Simulation summary

* ZrTi2Pt3Si3 in P3m1, #156: SevenNet-0 (machine-learned potential) (remark: without LO-TO splitting) highest zone-center phonon 292 cm⁻¹
* CaAu2Zn5 in Immm: DFT-PBEsol (remark: without LO-TO splitting) highest zone-center phonon 218 cm⁻¹
* MnFe5Co2 in Cmm2, #35: MEAM (force field) (remark: without LO-TO splitting) highest zone-center phonon 289 cm⁻¹
* MgPtSn in P-62m, #189: DFT-PBEsol (remark: without LO-TO splitting) highest zone-center phonon 252 cm⁻¹
* In5Sn6 in C2/m, #12: DFT-PBEsol (remark: without LO-TO splitting) highest zone-center phonon 136 cm⁻¹
* Mg5PdCu4 in P4/mmm, #123: DFT-PBEsol (remark: without LO-TO splitting) highest zone-center phonon 296 cm⁻¹
* Zr4WZn3 in P4/mmm, #123: MACE-MPA-0 (machine-learned potential) (remark: without LO-TO splitting) highest zone-center phonon 181 cm⁻¹
* Si5CGe4 in Cm, #8: DFT-PBEsol (remark: without LO-TO splitting) highest zone-center phonon 615 cm⁻¹
* Ag2SbS3 in Imm2, #44: PET-MAD-S 1.6 (machine-learned potential) (remark: without LO-TO splitting) highest zone-center phonon 350 cm⁻¹
* Y4Ag3Zn in P4/mmm, #123: PET-OMat-S (machine-learned potential) (remark: without LO-TO splitting) highest zone-center phonon 142 cm⁻¹
* TaV5C6 in C2/m, #12: PET-OMAD-S (machine-learned potential) (remark: without LO-TO splitting) highest zone-center phonon 776 cm⁻¹
* Pt7Ag2 in P-31m, #162: PET-MAD-S 1.6 (machine-learned potential) (remark: without LO-TO splitting) highest zone-center phonon 184 cm⁻¹